Mobile holes (h⁺) in Sr2CaMoO6 (space group Pmmn) was studied in HSE06 with spin–orbit coupling, where its peak τ-scaled power factor σS²/τ at room temperature equals 14 ×10¹⁰ W/(m K² s), its peak τ-scaled power factor σS²/τ at 600 K equals 36 ×10¹⁰ W/(m K² s) and its peak τ-scaled power factor σS²/τ at 900 K equals 51 ×10¹⁰ W/(m K² s).
Electrons in Al2BiAs (space group I-42d) was studied in r2SCAN with spin–orbit coupling (remark: The undoped crystal's own electrons and holes change the coefficient by 10 μV/K or more up to 10¹⁸ per cm³ at 900 K, and the second set's often at heavier doping and lower temperature too. Those values hang on the gap, and on giving electrons and holes the same relaxation time. r2SCAN usually makes a gap too narrow. HSE06 gives these bands a gap of 1.08 eV), where its maximum S²σ/τ at room temperature for abs(S) ≥ 100 μV/K equals 9.1 ×10¹⁰ W/(m K² s) and its maximum S²σ/τ at 600 K for abs(S) ≥ 100 μV/K equals 31 ×10¹⁰ W/(m K² s).
Within HSE06 with spin–orbit coupling, electrons in Ge7Si9 (space group Pm) is found to have a peak τ-scaled power factor σS²/τ at room temperature of 12 ×10¹⁰ W/(m K² s), a peak τ-scaled power factor σS²/τ at 600 K of 38 ×10¹⁰ W/(m K² s) and a peak τ-scaled power factor σS²/τ at 900 K of 68 ×10¹⁰ W/(m K² s).
Within HSE06 with spin–orbit coupling, mobile holes (h⁺) in GaSe2 (space group P1) is found to have a peak τ-scaled power factor σS²/τ at room temperature of 9.1 ×10¹⁰ W/(m K² s), a peak τ-scaled power factor σS²/τ at 600 K of 22 ×10¹⁰ W/(m K² s) and a peak τ-scaled power factor σS²/τ at 900 K of 34 ×10¹⁰ W/(m K² s).